* a free-standing (0001) film of 7 cation layers cut from α (corundum, R-3c) Al2O3, indexed on a 4.8 × 4.8 × 13.0 Å cell, 2×2 cell, bare, doped with 2 Mg for Al and 1 O vacancy per 78 Å² cell, dopants in the second cation layer: r²SCAN+rVV10 (remark: not checked against measurements) solution energy (taking up rock-salt MgO and giving off corundum) 1.539 eV per Mg, change on doping in the vacuum-level step (face near the dopants minus far face) -0.11 eV